Computed values

- NaTmS2 [R-3m]: r2SCAN+rVV10 formation enthalpy -2.2 eV/atom
- La$_{2}$Al$_{2}$Ge$_{3}$ [C2/m, #12]: r2SCAN+rVV10 formation enthalpy -0.7 eV/atom
- Cs$_{16}$PbHg$_{7}$I$_{8}$Br$_{24}$ [Cm, #8]: HSEsol formation enthalpy -1.4 eV/atom
- AgHg$_{3}$Cd$_{8}$Se$_{12}$ [P1, #1]: r2SCANh formation enthalpy -0.6 eV/atom
- Nb [Im-3m], no spin: DFT-r2SCAN formation enthalpy 0.0 eV/atom
- Nd$_{2}$Rh$_{4}$In$_{3}$ [C2/m, #12]: DFT-r2SCAN formation enthalpy -0.6 eV/atom
- SrGaN [P4/nmm, #129]: DFT-r2SCAN formation enthalpy -0.7 eV/atom
- Ba4Zr3O10 [I4/mmm]: r2SCAN+rVV10 formation enthalpy -3.6 eV/atom
- NbRhP [Pnma, #62]: r2SCAN+rVV10 formation enthalpy -1.0 eV/atom
- Hf4ON [P2/m]: r2SCAN+rVV10 formation enthalpy -1.7 eV/atom
- AgCd$_{2}$AlS$_{4}$ [I-42m, #121]: r2SCANh formation enthalpy -0.9 eV/atom
- Sr$_{4}$As$_{2}$O [I4/mmm, #139]: r2SCAN+rVV10 formation enthalpy -1.9 eV/atom